With LDA, we obtain for SnGe2O6 (C2) (-1% biaxial strain in the (010) plane) (remark: doubtful: it relaxed to a cell whose proportions differ from the given one's by over 8%) an orientationally averaged effective hole mass (harmonic average) of 2.148 m₀, a strain energy per atom of 0.693 meV atom⁻¹ and an avg. in-plane stress (+ = tension) of -0.882 GPa.